{"compound": "SiO2 (amorphous, low density)", "system": "reaction Si-O + HF → Si-F + H-O of one molecule with one Si-O bond, in the final state, for one site chosen for a low-lying TS (bond length 1.61 Å, attacked Si neighbors: 4 O, leaving O neighbors: 2 Si, Si–O–Si angle: 125°)", "method": "r2SCAN+rVV10", "remark": "the glass is a bond-switching model", "distance of the departing oxygen atom from the attacked silicon atom [Å]": 2.94, "distance of the molecule's fluorine atom from the attacked silicon atom [Å]": 1.58, "interatomic distance between the reacting molecule's F and the migrating H [Å]": 2.23, "distance of the transferred hydrogen atom from the leaving oxygen atom [Å]": 0.97}
{"compound": "a-HfO2 (6.7 OH/nm²)", "system": "reaction O-[C3H9Si]* + Hf(NEtMe)4 → O-Hf(NEtMe)3* + [C3H9Si]NEtMe (Hf(NEtMe)4 = tetrakis(ethylmethylamido)hafnium) at a full inhibitor layer of (dimethylamino)trimethylsilane (bound by SiMe3(NMe2) + H* → SiC3H9* + C2H7N; 2.5 per nm²), 1.19 nm² of surface per supercell", "method": "optB88-vdW//r2SCAN+rVV10", "remark": "not checked against measurements; one patch of a glass that a learned potential made", "transition-state level, with the zero of energy at the separated reactants [eV]": 1.90, "activation barrier from the adsorbed state [eV]": 3.21, "reaction energy to the adsorbed products, relative to the separated reactants [eV]": -0.14, "E(separated products) − E(separated reactants) [eV]": -0.65}
{"compound": "orthorhombic nickel monosilicide", "space_group": "Pnma", "system": "vacancy-mediated Cu diffusion, Si sublattice, paired with V_Si, lattice parameters b < a < c", "method": "PBEsol on r2SCAN geometries", "remark": "the same calculation in r2SCAN missed its lab check", "extrinsic diffusion activation energy (fixed vacancy concentration) [eV]": 1.33}
{"compound": "amorphous In-Ga-Zn oxide (In:Ga:Zn = 1:4:1)", "system": "H atom (neighbours Zn at 1.77 Å (which has 5 O); nearest O at 2.33 and 2.33 Å; H at 2.25 Å) with the most spin in its sphere at an O vacancy holding two H (charge +1; as two H on metals; the missing O was bonded to 3 Ga and 1 Zn; nearest metals Ga at 1.8 Å, Ga at 2.0 Å, Ga at 2.4 Å, Zn at 2.5 Å and Ga at 3.5 Å)", "method": "HSE06 on r2SCAN geometries", "remark": "a learned potential made the glass; the structure isn't a minimum in HSE06; this form is never the stable one in HSE06", "Fermi contact term of the ¹H hyperfine interaction [MHz]": 1109, "weakest principal hyperfine coupling to the hydrogen-1 nucleus [MHz]": 1105, "middle eigenvalue of the ¹H hyperfine matrix (ordered by magnitude) [MHz]": 1110, "strongest principal hyperfine coupling to the hydrogen-1 nucleus [MHz]": 1111}
{"compound": "a-InGaZnO4 obtained at a quenching rate of 3 K ps⁻¹", "system": "O atom (bonded to 2 In and 1 Ga; 3.93 Å from the defect) at interstitial H (charge +1; as a hydroxyl; nearest metals Ga at 2.4 Å, In at 2.6 Å, Zn at 2.7 Å, Zn at 2.7 Å and Ga at 2.9 Å)", "method": "LAK on r2SCAN geometries", "remark": "such values missed their lab check; a learned potential made the glass", "¹⁷O quadrupole coupling constant (C_Q) [MHz]": 4.79}
{"compound": "wurtzite-type Ga0.75Sc0.25N containing O at 6.25% of anion sites and charge-balancing cation vacancies at 2.08% of cation sites", "system": "fully relaxed, single Ga35Sc12N45O3 SQS", "method": "PBEsol", "remark": "not checked against measurements", "basal-plane static dielectric constant at fixed strain": 10.73, "ε_zz (static, z ∥ c) at constant strain": 13.50}
{"compound": "the gas-phase reaction Si(CH3)3(OCH3) + Si(OOH)(OSiH3)3 → Si(CH3)3(OOSi(OSiH3)3) + CH3OH", "system": "second reactant: a molecular model of a hydroperoxide; surface modeled: silica", "method": "ωB97X-D3(BJ)", "length of the new silicon–oxygen bond in the first reaction product [Å]": 1.70, "Si–O Mayer bond order in the first product (new bond)": 0.92, "Hirshfeld partial charge on Si at the reaction center of the first product [e]": 0.44, "length of the newly formed H–O bond in the second product [Å]": 0.96, "Mayer bond order of the new H-O bond in the second product": 0.98}
{"compound": "aluminum-doped Hf0.5Zr0.5O2, antipolar orthorhombic phase (Pbca), 18.8% of cation sites doped, 4.69% of oxygen sites vacant as compensation", "system": "fully relaxed, single Hf13Zr13Al6O61 SQS", "method": "r2SCAN+rVV10", "unit-cell volume per cation site [Å³]": 32.24}
{"compound": "ferroelectric LiTaO3", "space_group": "R3c", "system": "Ga on Ta's site, with the pure elements as reservoirs", "method": "HSE06", "remark": "a hybrid suits this metal reservoir poorly; not checked against measurements", "defect formation energy with E_F halfway between the VBM and CBM [eV]": 5.86, "energetically most favorable charge state, Fermi level halfway between VBM and CBM [e]": -2, "formation energy E_f of the defect with charge +3 for a Fermi level at the top of the valence band [eV]": 3.82, "formation energy E_f of the defect with charge -2 for a Fermi level at the top of the valence band [eV]": 11.34}
{"compound": "gas-phase dissociative electron attachment e⁻ + AlMe2(NMe2) → AlMe(NMe2)⁻ + CH3", "method": "B2GP-PLYP-D3(BJ)//ωB97X-D3(BJ)", "remark": "not checked against measurements", "0 K thermochemical threshold energy [eV]": 2.59}
{"compound": "cluster of 6 Pt atoms on the clean β-Mo2N(001) surface", "system": "lowest-energy isomer identified, without surface reaction", "method": "PBEsol", "remark": "the same calculation in r2SCAN+rVV10 missed its lab check; the program warned about an electronic state", "E_b/n relative to isolated gas-phase atoms (positive = bound) [eV]": 6.38}
{"compound": "the gas-phase reaction MgCp2(AsH3) → MgCp2 + AsH3", "method": "ωB97M(2)//PBE0-D3(BJ)", "remark": "not checked against measurements; a ligand is only loosely held", "bond dissociation enthalpy (BDE) at 298 K [kJ mol⁻¹]": 7.3}
{"compound": "dissociative attachment process e + InCl3(PH3) → Cl + InCl2(PH3)⁻ in the gas phase", "method": "r2SCAN-D4//ωB97X-D3(BJ)", "remark": "not checked against measurements", "0 K thermochemical threshold energy [eV]": 0.97}
{"compound": "gas-phase dissociation SnMe3(OCH2CF3) → SnMe2(OCH2CF3) + CH3", "method": "ωB97M-V//ωB97X-D3(BJ)", "remark": "not checked against measurements", "bond strength (BDE, 0 K) [eV]": 2.97}
{"compound": "CHCHCHCHCH adsorbed on Ir(111)", "method": "optB88-vdW//rev-vdW-DF2", "remark": "the same calculation in rev-vdW-DF2 missed its lab check", "E_form using CH4 gas and H2 gas as references [eV]": 3.95}
{"compound": "SiH3(NMe2) adsorbed on bare Si(100), with buckled dimers (p(2×2))", "system": "coverage 0.85 per nm², reacted: split into SiH3 (on Si) and C2H6N (on Si), 1 Si-N bond opened", "method": "r2SCAN+rVV10", "remark": "this method missed its lab check; other products may be lower", "adsorption energy of the reacted state relative to the gas-phase molecule (negative if exothermic) [eV]": -2.52}
{"compound": "substitutional nitrogen on the oxygen site with additional hydrogen in the vicinity of the amorphous Al2O3/bixbyite In2O3(001) interface", "system": "2.5 Å deep in bixbyite-phase In2O3, relative to interface 1", "method": "HSE06", "remark": "one site in one model; the passivant doesn't stay bonded at the defect; its depth differs with its charge; not checked against measurements", "binding energy (positive if bound) relative to interstitial H 7.3 Å into the bixbyite In2O3 (Fermi level at mid-gap of bixbyite In2O3) [eV]": -0.30}
{"compound": "the reaction HCHO* → HCO* + H* on Si-terminated NbSi2(10-12)", "method": "harmonic transition-state theory on r2SCAN+rVV10//rev-vdW-DF2", "remark": "the same calculation in rev-vdW-DF2 missed its lab check on barriers; the surface itself rearranges", "base-10 logarithm of the forward reaction rate constant in s⁻¹ at 200 °C": 1.8, "base-10 logarithm of the forward reaction rate constant in s⁻¹ at 300 °C": 3.8, "base-10 logarithm of the forward reaction rate constant in s⁻¹ at 400 °C": 5.2, "log10 of the backward rate constant in site⁻¹ s⁻¹ at 300 °C and unit coverages": 4.9, "base-10 logarithm of the reactive sticking coefficient at 300 °C": 0.0}
{"compound": "P42/nmc-phase ZrO2 with 3.12% Si cation substitution and uncompensated vacancies on 3.12% of the O sites", "system": "fully relaxed, single Zr31SiO62 SQS", "method": "r2SCAN+rVV10", "ECN of Si": 4.0, "mean bond length around Si [Å]": 1.673, "ECN of Zr": 6.5, "mean bond length around Zr [Å]": 2.153, "ECN of O": 3.2, "mean bond length around O [Å]": 2.120}
{"compound": "cubic copper", "space_group": "Fm-3m", "system": "decohesion at a (110) layer of tin atoms substituting for copper, tin sheet concentration 2.77/nm², equivalent to 1 in every 4 primitive planar cells, neutral supercell, split at an interlayer distance of 1.26 Å and then relaxed, Sn on the exposed face", "method": "r²SCAN", "q_Bader(Sn) [e]": 0.26, "nearest Sn–Cu separation [Å]": 2.605, "signed perpendicular distance Δz of Sn above the outermost atom of the host [Å]": 0.47}
{"compound": "bare W(110) versus amorphous Si3N4 with 4.3 NH2 and 4.3 NH per nm²", "system": "initial uptake of MoCl5 after the inhibitor (dimethylamino)trimethylsilane (100 Pa; a layer with a one-molecule gap in each cell wherever it stays), precursor partial pressure 10 Pa", "method": "transition-state theory on rev-vdW-DF2//r2SCAN+rVV10 (no better than guessing on published processes)", "remark": "this method missed its lab check on sticking probabilities; first steps on ideal surfaces, not a film's selectivity; one patch of a glass that a learned potential made; the limits are for a further step that takes 1 s or no time; the slab has a lower form; this approach missed its lab check on selectivity; uptake on Si3N4 may be too high; uptake on W(110) may be too high", "lower estimate of log10 of the relative uptake rate, W(110) vs. Si3N4, at T = 550 °C": 0.4, "maximum log10 ratio of uptake rates, W(110) over Si3N4, at 550 °C (upper bound)": 1.4}
{"compound": "monoclinic ZrO2", "space_group": "P21/c", "system": "interstitial N, charge +2, C1 symmetry, local vibrational mode: the 2nd highest of 2, an asymmetric O-N-O stretch", "method": "r²SCAN", "remark": "its lab check passed, but had no case like this", "harmonic wavenumber shift Δν for ¹⁵N-for-¹⁴N substitution at the defect's nitrogen atom [cm⁻¹]": -19.0}
{"compound": "isolated neutral Fe–Xe atom pair", "system": "lowest-lying electronic state obtained", "method": "scalar-relativistic r2SCAN", "HOMO energy at 1.3 Å [eV]": -4.70, "HOMO energy at 1.4 Å [eV]": -4.18, "HOMO energy at 1.5 Å [eV]": -3.83, "HOMO energy at 1.6 Å [eV]": -3.56, "HOMO energy at 1.8 Å [eV]": -3.16, "HOMO energy at 2 Å [eV]": -3.52}
{"compound": "gas-phase dissociative electron attachment e⁻ + n-C6H14 → nPr⁻ + nPr", "system": "parent molecule: hexane", "method": "PBE0-D3(BJ)//ωB97X-D3(BJ)", "remark": "not checked against measurements", "0 K thermochemical threshold energy [eV]": 3.77}
{"compound": "C54 titanium disilicide", "system": "Rh replacing Ti", "method": "r²SCAN", "remark": "not checked against measurements", "trace of the relaxation volume tensor [Å³]": -4.2, "rate of change of formation energy with (001) in-plane biaxial tensile strain [meV/%]": 68, "dE_f/dε (uniaxial stress ∥ [100], tensile ε > 0) [meV/%]": 51}
{"compound": "oxidation of the Ge–Si bond in Ge(SiH3)(OH)2-SiH3 (a cluster model of SiGe) by aqueous H2O2 in the presence of NH3", "system": "3 extra explicit H2O, preassociated etchant at 1 mol/L, multistep oxidation", "method": "r2SCAN-D4/SMD//B3LYP-D4", "remark": "this method missed its lab check", "ΔG of the product complex vs. separated reactants (25 °C) [kJ mol⁻¹]": -429.9}
{"compound": "cubic wolfram", "space_group": "Im-3m", "system": "fully relaxed (110)[001] shear deformation", "method": "r²SCAN", "τ_true at shear strain γ = 1.4% [GPa]": 2.22, "τ_true at shear strain γ = 3.5% [GPa]": 5.37, "τ_true at shear strain γ = 7% [GPa]": 10.4, "τ_true at shear strain γ = 10.5% [GPa]": 15.2, "τ_true at shear strain γ = 14% [GPa]": 19.0, "τ_true at shear strain γ = 17.5% [GPa]": 22.3}
{"compound": "a-TiO2 (4.1 OH/nm²)", "system": "reaction Ru(PhEt)(Et-chd) → Ru(PhEt)* + Et-chd (Ru(PhEt)(Et-chd) = (1-ethyl-1,4-cyclohexadiene)(ethylbenzene)ruthenium), supercell area 1.46 nm², p_gas = 10 Pa", "method": "transition-state theory on r2SCAN+rVV10", "remark": "this method missed its lab check on sticking probabilities; a higher saddle may lie on the way; a lower path may exist; an upper limit; crowded by its periodic images; its electronic state is in doubt; may be too low, as electrons probably enter the slab's coarsely sampled conduction band; one patch of a glass that a learned potential made", "log10 of the site-normalised net rate (s⁻¹) at 150 °C, parallel reactions not considered": -5.3, "log10 of the site-normalised net rate (s⁻¹) at 250 °C, parallel reactions not considered": -2.6, "log10 of the site-normalised net rate (s⁻¹) at 350 °C, parallel reactions not considered": -1.7, "log10 of the site-normalised net rate (s⁻¹) at 450 °C, parallel reactions not considered": -1.4}
{"compound": "the reaction CH3C* + O* → CH2C* + OH* on Mo(111)", "method": "rev-vdW-DF2", "remark": "not checked against measurements", "ΔE of reaction with adsorbates at infinite separation [eV]": 0.33}
{"compound": "Ba-doped polar orthorhombic HfO2 (Pca2₁) with Ba on 3.12% of cation sites and charge-compensating vacancies on 1.56% of O sites", "system": "(111)-oriented film, ε = -2% (biaxial), one Hf31BaO63 special quasirandom structure, monodomain, x1 along the long cell axis, x3 along P referenced to fluorite", "method": "r²SCAN", "remark": "not checked against measurements", "elastic stiffness C11 [GPa]": 418, "elastic stiffness C22 [GPa]": 391, "elastic stiffness C33 [GPa]": 387, "elastic stiffness C23 [GPa]": 130, "elastic stiffness C13 [GPa]": 128, "elastic stiffness C12 [GPa]": 162}
{"compound": "reaction 11 AlH3(N(CH3)3)(g) + RuF5(g) → RuAl6(s) + 5 AlF(g) + 11 N(CH3)3(g) + 33/2 H2(g)", "method": "ωB97M(2) with measured sublimation enthalpies and rev-vdW-DF2's formation energy of the solid", "remark": "the same calculation in ωB97M-V missed its lab check", "enthalpy change of the reaction at 298 K [eV]": -5.78}
{"compound": "β-Si3N4", "space_group": "P63/m", "system": "C on Si's site next to interstitial O, charge -1, spin 1/2, about C1 symmetry, nucleus: O with 1 C at 1.22 Å, part of the defect, 4.3 Å from the atom with the most spin", "method": "DD-PBE0 on HSE06 geometries", "remark": "this charge is never the stable one", "isotropic hyperfine interaction with the oxygen-17 nucleus [MHz]": 0.07, "¹⁷O anisotropic HFCC A_aniso (A∥ = A_iso + 2A_aniso) [MHz]": -0.12, "¹⁷O quadrupole coupling constant [MHz]": 9.13, "Voronoi atomic spin population ρ [electrons]": 0.000}